When MnVOF4 (space group Cc) is calculated with PBE, the density is 3.57 g/cm³ and the cohesive energy is 4.97 eV/atom.
When K4MgTe3O12 (space group P1) is calculated with r2SCAN, the density is 4.11 g/cm³, the energy above competing phases is 31 meV/atom and the cohesive energy is 3.89 eV/atom.
We ran r2SCAN+D3 on HgIF (space group P4/nmm) and found that its density is 8.38 g/cm³.
When Y2Os3Al (space group P63/mmc) is calculated with r2SCAN, the density is 11.88 g/cm³, the cohesive energy is 6.44 eV/atom and the states at Fermi level is 0.84 per eV per atom.
We ran r2SCAN on NaNd2RuO6 (space group P2_1/c) and found that its density is 6.55 g/cm³ and its energy above competing phases is -31 meV/atom.
We ran r2SCAN on HfOs2B2 (space group Fddd) and found that its density is 14.20 g/cm³, its energy above competing phases is 298 meV/atom, its cohesive energy is 7.34 eV/atom and its states at Fermi level is 0.33 per eV per atom.
We ran r2SCAN on V2W2GeC3 (space group P-6m2) and found that its density is 10.86 g/cm³, its energy above competing phases is 91 meV/atom, its cohesive energy is 6.77 eV/atom and its states at Fermi level is 0.55 per eV per atom.
When Cs3RbAl4Cl16 (space group Pmn2_1) is calculated with r2SCAN, the density is 2.49 g/cm³, the energy above competing phases is 0 meV/atom and the cohesive energy is 3.66 eV/atom.
When Cs2WF6 (space group C2/m) is calculated with PBE, the density is 5.06 g/cm³, the energy above competing phases is -4 meV/atom and the cohesive energy is 4.52 eV/atom.
We ran r2SCAN on Hf2NiIr5 (space group P4/mmm) and found that its density is 19.14 g/cm³, its energy above competing phases is 0 meV/atom, its cohesive energy is 7.41 eV/atom and its states at Fermi level is 0.60 per eV per atom.
When BiRhTe (space group Pmn21) is calculated with r2SCAN, the density is 9.93 g/cm³, the energy above competing phases is -73 meV/atom, the cohesive energy is 3.75 eV/atom and the states at Fermi level is 0.222 per eV per atom. Experimentally, BiRhTe (pyrite type) has a density of 10.61 g/cm³ (298 K, X-ray density).
When RbInSe2 (rubidium indium diselenide) (space group I4/mcm) is calculated with r2SCAN+rVV10, the density is 4.99 g/cm³, the energy above competing phases is -59 meV/atom and the cohesive energy is 3.34 eV/atom.